Al vacancy close to the Si$_3$N$_4$/Al$_{0.25}$Ga$_{0.75}$N interface for the two polar orientations of Al$_{0.25}$Ga$_{0.75}$N, depth 3.9 Å in Al$_{0.25}$Ga$_{0.75}$N, interface 2 = N-polar (000$\bar{1}$) Al$_{0.25}$Ga$_{0.75}$N meeting Si$_3$N$_4$, 4 N nearest neighbours by TASK (remark: one site in one model; one charge is only metastable; the defect moves or rebonds away from this site; the same calculation in HSE06 missed its lab check) → transition level above valence band of Al0.25Ga0.75N (+2/+1) -0.09 eV
O vacancy close to the SiO$_2$/Al$_{0.25}$Ga$_{0.75}$N interface for the two polar orientations of Al$_{0.25}$Ga$_{0.75}$N, Al$_{0.25}$Ga$_{0.75}$N(0001) metal face/a-SiO$_2$ interface 1, 1.0 Å into the SiO$_2$ by HISS (remark: one site in one model; a metastable level in HSE06; the same calculation in HSE06 missed its lab check) → transition level above valence band of Al0.25Ga0.75N (+1/0) 2.35 eV